[r2SCAN meta-GGA] Ti₃SnO₈ (P2): max. phonon frequency = 827 cm⁻¹, zone-center wavenumber νLO of the highest longitudinal mode = 827 cm⁻¹, mean phonon frequency = 393 cm⁻¹, first-moment Debye temperature = 754 K, maximum phonon gap = 0 cm⁻¹, ZPE = 73.1 meV atom⁻¹
[r2SCAN+rVV10] Mg5TeSe4 (P3m1): specific isochoric heat capacity cv at T = 298 K = 0.407 kJ/(kg K)
[r2SCAN+rVV10] Ba₂Zn₂Bi₂O (P6₃/mmc): average frequency weighted by the Ba partial VDOS = 88 cm⁻¹, average frequency weighted by the Zn partial VDOS = 141 cm⁻¹, average frequency weighted by the Bi partial VDOS = 79 cm⁻¹, average frequency weighted by the O partial VDOS = 316 cm⁻¹
[r2SCAN+U] BaCoNb₂O₈ (P1̄), absolute temperature 600 K: lattice contribution to the thermal conductivity parallel to a = 1.1 W/mK, κL along b = 1.5 W/mK, c-axis lattice thermal conductivity = 0.89 W/mK